1. the gas-phase reaction TaCp(CO)4 → TaCp(CO)3 + CO: r2SCAN+rVV10//PBE0-D3(BJ) (remark: not checked against measurements; a ground state's spin is unsure) molar enthalpy of reaction at 298 K 232.5 kJ/mol
2. second intermediate in the aqueous cleavage of the Ge-O bond of GeCl3-OGeH3 (a cluster model of GeO2) by acid hydrolysis with H3O⁺, 3 further explicit waters, etchant at 1 mol/L, associative path; at this point: adduct: ωB97M-V/SMD//B3LYP-D4 Ge-O Wiberg bond order (bond to the leaving group) 0.60, IAO net charge q(Ge) of the central atom 1.27 e, IAO partial charge of the leaving oxygen atom -0.76 e
3. amorphous InZnO_x (In/Zn = 5/1), O atom (bonded to 3 In and 1 Zn; 3.10 Å from the defect) at interstitial H (charge -1; as H on metal; nearest metals In at 1.9 Å, In at 2.0 Å, In at 2.2 Å, In at 3.2 Å and Zn at 3.3 Å): HSE06 on r2SCAN geometries (remark: such values missed their lab check; a learned potential made the glass; usually not the lowest form at this charge) ¹⁷O quadrupolar coupling constant C_Q -1.73 MHz
4. YAl₃N₄ (Cm), Sn_Al, ordered alloy, 2a site coordinated by 4 N at an average distance of 1.96 Å, under the growth conditions most favorable for this defect, Δμ_Sn = 0 eV and Δμ_Al = -2.23 eV relative to the elemental phases: r2SCAN with HSE06 band edges (remark: the host itself is unstable; the chemical potentials are unsure; not checked against measurements) formation energy E_f of the defect with charge +1 for a Fermi level at the top of the valence band -1.16 eV, formation energy E_f of the defect with charge -1 for a Fermi level at the top of the valence band 4.43 eV, formation energy E_f of the defect with charge -2 for a Fermi level at the top of the valence band 8.23 eV, formation energy E_f of the defect with charge -3 for a Fermi level at the top of the valence band 12.05 eV
5. β-Si₃N₄(0001) surface terminated with 6.0 NH₂ and 6.0 NH per nm², band of the rock of NH2 bonded to Si (3 modes per cell) at the reacting site before the step N-H* + HfCp(NMe2)3 → N-Hf(C5H5)(NMe2)2* + HNMe2, computational cell 1.5 nm² in area: DFT-PBEsol (remark: not checked against measurements) integrated IR absorption intensity per cell, polarised along the surface normal 1.7 km/mol
6. diamond-cubic Ge (Fd-3m), Pd on Ge's site, neutral, 1e20 defects/cm³: PBEsol (partly with r2SCAN force constants) + T-matrix and Boltzmann transport (remark: the same calculation in r2SCAN missed its lab check; the change in the bonds probably reaches beyond the atoms calculated; rough, as its electronic state depends on the k-points; the host's gap nearly or wholly closes in this functional; rough, as an atom is too loosely held to be harmonic; the force constants are rough) reduction in lattice thermal conductivity at 300 K 70 %, additional thermal resistivity at 300 K 48 m K/kW
7. aqueous cleavage of the Si-O bond of Si(CH3)2(OSi(CH3)3)-OSi(CH3)3 by OH⁻, 3 added explicit waters, c(etchant) = 1 mol/L, along the associative path: PBE0-D3(BJ)/SMD//B3LYP-D4 (remark: this method missed its lab check; in ωB97M-V/SMD it lies below a neighboring minimum, so is no barrier from that side) first transition-state free energy referenced to the reactants at infinite separation (silicon–oxygen bond formation, 25 °C) 88.6 kJ/mol
8. O vacancy with 2 added H atoms near the amorphous Al₂O₃/amorphous InGaZnO₄ interface, distance from interface 2 into the amorphous Al₂O₃: 0.4 Å: DFT-r2SCAN (remark: one site in one model; the passivant doesn't stay bonded at the defect; this method missed its lab check) bond length O-H (q = +4) 0.991 Å, harmonic O-H stretch wavenumber, charge state +4 3209 cm^-1, O-H stretch wavenumber with anharmonic correction, charge +4 2876 cm^-1, O-D stretch frequency in the harmonic approximation, charge state +4 2337 cm^-1, O-D local vibrational mode (LVM) frequency with anharmonic correction, charge state +4 2162 cm^-1
9. gas-phase protolysis MoCp(CO)2(NO) + CH3OH → Mo(CH3O)(CO)2(NO) + CpH: CCSD(T)//ωB97X-D3(BJ) (remark: the same calculation in ωB97M-V missed its lab check on transition metals' reaction enthalpies) enthalpy change from reactants to products at 298 K 149.5 kJ/mol
10. tetragonal (P42/nmc) Hf0.5Zr0.5O2 with Er on 18.8% of the cation sites and compensating vacancies on 4.69% of the O sites, stress-free, one quasi-random Hf13Zr13Er6O61 cell: DFT-PBEsol (remark: the same calculation in r2SCAN+rVV10 missed its lab check; the polar phase is strongly distorted; a more distorted form of the stress-free polar phase is lower; the tetragonal cell is distorted, and is tetragonal only on average; nearer to cubic than to tetragonal) relative energy (polar Pca2_1 phase = 0) -65.8 meV per formula unit
11. [Sn(C₂H₃O₂)(OH)₃(H₂O)₂] in aqueous solution, distorted octahedral, singlet, ligand bound by 1 carboxyl O; ligand, in any protonation state: acetate: ωB97M-V/SMD//B3LYP-D4 with no outer waters IAO-derived charge on the tin atom 1.96 e, intrinsic atomic orbital charge on the acetate ligand -0.55 e, average net charge per water ligand from IAO population analysis 0.14 e, IAO charge per coordinated OH group (avg.) -0.57 e, maximum hydrogen IAO charge 0.443 e
12. tungsten disilicide, surface step with line direction [001] on the (110) plane, C11b structure, unreconstructed, one layer high, from the vicinal (530) surface with terraces 9.1 Å wide, mean over the Si atoms with 8 neighbours within 3.13 Å: DFT-PBEsol z − z_bulk (z along the outward normal of the vicinal surface) 0.01 Å, mean bond-length relaxation (d − d_bulk)/d_bulk -0.1 %